{"formula": "Al2Se3S2", "sg": "Cm", "case": "on the lattice of In2Se3S2", "xc": "r2SCAN+rVV10", "computed band gap [eV]": 1.45}